Computed values

Crystal, Space group, Case, Functional, Remark, Result
HfZrO4, Pc, "Sr on Hf's site, net spin 1 μB at charge -1 and 0 μB at charge -2", r2SCAN meta-GGA, "one charge is never the lowest (negative U); from an extrapolated curve; such barriers missed their lab check, and real ones can be far lower", "Marcus-theory energy barrier to electron capture, initial charge -1 1.85 eV"
reaction Ru(EtCp)(dmpd)* → Ru(dmpd)* + (EtCp)* on Ru(0001) precovered with 7.5 NH per nm², -, "1.59 nm² cell, dmpd: 2,4-dimethylpentadienyl", rev-vdW-DF2, this method missed its lab check on clean surfaces' barriers; the layer has a lower arrangement that the search missed; DFT didn't follow the whole path, "activation barrier relative to the adsorbed reactant 1.73 eV; transition-state level on the energy profile, with the gas-phase reactant as zero 0.90 eV"
α-Ga2O3 (R-3c) with Ta/(Ta+Ga) = 6.25% (2.6×10²¹ cm⁻³), -, "periodic dopants in charge state q = 0, undoped lattice parameters from r2SCAN, w/o SOC", TASK on r2SCAN geometries, "not checked against measurements; dopant states pin the Fermi level, so the carrier count is an estimate", CBM weight on Ta 1.1 %; CBM spin splitting (minority − majority) 0.090 eV
initially clean Si(111)-(2×2) adatom–rest-atom surface after adsorption of 5.2 I atoms per nm², -, "removal of one surface atom as SiI4(g), lateral cell area of 1.53 nm²", r2SCAN+rVV10, "not checked against measurements; a rebuilt layer, which a real surface needn't reach; an upper bound", "ΔE_removal at the most favorable site found, with any ligands drawn from the surface 6.69 eV"
amorphous GaZnO_x (Ga/Zn = 1/5), -, "O atom (bonded to 2 Ga and 1 Zn; 2.99 Å from the defect) at an O vacancy (charge +2; the missing O was bonded to 2 Ga and 1 Zn; nearest metals Zn at 2.3 Å, Ga at 2.9 Å, Ga at 2.9 Å, Zn at 3.0 Å and Zn at 3.2 Å)", r2SCAN meta-GGA, such values missed their lab check; a learned potential made the glass; includes a lasting rearrangement of the glass, NQCC C_Q for ¹⁷O 4.96 MHz; EFG tensor asymmetry 0.62
aluminum antimonide, F-43m, "Ge on Al's site at the Sb core of the 30° Shockley partial, Burgers vector 1/6⟨112⟩, line along ⟨110⟩, glide plane (111), core structure: glide set, with its core atoms paired along the line, one defect per 17.5 Å of line", r2SCAN meta-GGA, -, "Ge nearest-neighbour distance at the dislocation core (q = -1) 2.61 angstrom; Löwdin charge on Ge at the dislocation core in charge state -1 -0.04 e; distance r from the core center, most stable site, charge state -1 3.6 angstrom; excess Voronoi volume of its most stable site in the clean dislocation core, for charge state -1 0.1 %"
gas-phase abstraction Rh(MeCp)(chd) + Br → Rh(cyclo[CH2CHCHCHCHCH])(MeCp) + HBr, -, "chd: 1,3-cyclohexadiene", transition-state theory with Eckart tunneling on ωB97M-V//ωB97X-D3(BJ), "not checked against measurements; overstated, as the saddle lies below the reactants", log10 of the reaction efficiency k/k_coll at 100 °C in the high-pressure limit -2.1; log10 of the reaction efficiency k/k_coll at 200 °C in the high-pressure limit -2.3; log10 of the reaction efficiency k/k_coll at 300 °C in the high-pressure limit -2.4; log10 of the reaction efficiency k/k_coll at 400 °C in the high-pressure limit -2.4
tetragonal P4mm KNbO3(001) ferroelectric capacitor with Fe(001) electrodes under short-circuit boundary conditions, -, "film 17 cation planes thick, NbO2-terminated on both sides, bcc Fe strained to fit the film, abrupt interfaces and a single domain, plane 1 next to the interface P points away from", r2SCAN+rVV10, not checked against measurements, DOS(EF) of cation plane 13 0.071 per eV per cation; DOS(EF) of cation plane 14 0.0019 per eV per cation; DOS(EF) of cation plane 15 0.15 per eV per cation; DOS(EF) of cation plane 16 0.0049 per eV per cation; DOS(EF) of cation plane 17 0.19 per eV per cation
amorphous In-Ga-Zn oxide (In:Ga:Zn = 10:1:1), -, "O atom (bonded to 4 In at 2.13 to 2.32 Å), defect-free, quenched sample 5", HSE06 on r2SCAN geometries, such values missed their lab check; a learned potential made the glass, NQCC C_Q for ¹⁷O -0.93 MHz
Hf(NH2)F4 on Hf/N-terminated HfN(100), -, -, r2SCAN+rVV10//rev-vdW-DF2, the same calculation in rev-vdW-DF2 missed its lab check, "ΔE_form (ref. Hf(s), HF(g), NH3(g), H2(g)) -12.99 eV"
reactant complex of the gas-phase oxidative addition RhCp + PH3 → RhH(PH2)Cp, -, triplet state, PW6B95-D3(BJ)//ωB97X-D3(BJ), not checked against measurements, 298 K enthalpy referenced to the isolated reactants -145.5 kJ/mol
the intermediate in the aqueous cleavage of the Ge-O bond of Ge(OH)3-OGe(OH)3 (a cluster model of GeO2) by F⁻, -, "1 further explicit water, etchant at 1 mol/L, associative path; at this point: adduct", B3LYP-D4/C-PCM, -, germanium–oxygen separation along the bond to the leaving group 1.870 angstrom; new-bond length d(Ge–F) 1.880 angstrom; ∠(new ligand–central atom–leaving group) 179 °